Formula & Symmetry & Theory & Permittivity at 633 nm (ε1) & Permittivity at 633 nm (ε2) \\
\hline
InGa$_{8}$ & I4/mmm & DFT (r2SCAN) & -58 & 20 \\